## Fe3Pt12Al in P4/mmm, +2.25% biaxial strain in the (001) plane
HSE06 hybrid DFT results
D(E) averaged from about 0.4 eV below to about 0.4 eV above EF: 0.414 states/eV per atom
spin polarization ratio near the Fermi energy: -9.72 %
maximum site-projected spin moment: 3.903 Bohr magnetons

## Ti4MnCu3 in P4/mmm
DFT-LDA results
remark: doubtful
E_form: -0.2 eV/atom

## CaAu2GeS2Se2 in C2, -1.2% biaxial strain in the (100) plane
DFT-LDA results
computed lowest direct band-gap energy E_dir: 1.373 eV

## trigonal PdPtNiTe₆ in P312
DFT (PBEsol) results
E_form: -0.3 eV/atom